First-principles data

Q: What does DFT (PBEsol) give for CsRb2Ir3Se6 (Cm) (remark: doubtful)?
A: The average electronic part of the relative permittivity is 10.60 and the static refractive index n(0) averaged over directions is 3.256.

Task: estimate the r2SCAN meta-GGA result for Pt3Ni2In (P4/mmm) (using the Pt3Ni2Au cell parameters).
Answer: density of states N(E) averaged over approximately EF ± 0.2 eV 0.800 states/eV per atom, spin polarization near the Fermi level -59.68 % and largest local magnetic moment (spin contribution) 0.953 μB

Task: estimate the DFT (PBEsol) result for KRb3Pd2H4 (Amm2).
Answer: directional harmonic mean hole mass ⟨1/mh*⟩⁻¹ 1.651 mₑ, modulus of rigidity (Hill average) 8.67 GPa, VRH Young's modulus 22.18 GPa, highest phonon frequency at q = 0 for the cell used in the calculation 1703 cm^-1, energy of mixing ΔE_mix (reference states: Rb2PdH2 and K2PdH2, both in space group I4/mmm) 3.217 meV/atom and VRH Poisson's ratio 0.280

Q: What does PET-OMAD-S (machine-learned potential) give for YAuCuSi2 (I-4m2)?
A: The K0 is 121 GPa.

Q: What does vdW-DF2 give for Al2BNP2 (Cm)?
A: The ΔHf is -0.70 eV/atom.

Task: estimate the PET-MAD-S 1.6 (machine-learned potential) result for Ir3Al5 (P2/m).
Answer: cell volume per atom 15.6 Å³/atom

Task: estimate the r2SCAN meta-GGA result for HfTi3C2N2 (Pmmm).
Answer: e-ph coupling constant 0.464 and electronic MFP λe (T = 300 K) 6.527 nm

Task: estimate the PET-OMAD-S (machine-learned potential) result for Ag2GaAlS4 (I-4).
Answer: ΔHf -0.64 eV/atom

Task: estimate the DFT (PBEsol) result for YZr3Al8 (R3m).
Answer: elastic constant C33 218.1 GPa, elastic constant C44 92.58 GPa, VRH Poisson's ratio 0.181, polycrystalline longitudinal sound velocity 7.153 km s⁻¹, S-wave velocity of the polycrystalline material 4.465 km s⁻¹ and Debye temperature from elastic constants 559.6 K

Q: What does HSE06 hybrid DFT give for ordered PbGe0.5Sn0.5 (Pmm2)?
A: The theoretical band gap is 0.00 eV.

Task: estimate the DFT-LDA result for delafossite LaCuO2 (R-3m).
Answer: minimum optical phonon frequency ω_min at the Γ point (imaginary modes negative) 117.6 cm^-1

Task: estimate the DFT (PBEsol) result for Ca4PbO5 (I4/m).
Answer: ΔHf -2.62 eV/atom

Task: estimate the DFT-LDA result for In4BAs2PSb2 (Cm) (under biaxial strain of -2.4% in the (001) plane).
Answer: cell volume per atom 25.1 Å³/atom

Q: What does DFT (PBEsol) give for La2Ni8SiGe (Immm) (remark: without LO-TO splitting)?
A: The ω_max(Γ) is 358 cm^-1.

Task: estimate the DFT (PBEsol) result for HfCdGa2 (P4/mmm).
Answer: elastic constant C13 70.07 GPa, elastic constant C33 186.6 GPa, elastic constant C44 47.52 GPa, VRH Poisson's ratio 0.291, polycrystalline longitudinal sound velocity 4.147 km s⁻¹ and S-wave velocity of the polycrystalline material 2.253 km s⁻¹

Q: What does DFT-LDA give for α-silver aluminium oxide (under biaxial strain of +2.4% in the (10-10) plane)?
A: The strain-induced change in total energy is 16.22 meV/atom and the average in-plane normal stress (+ tensile, − compressive) is 9.985 GPa.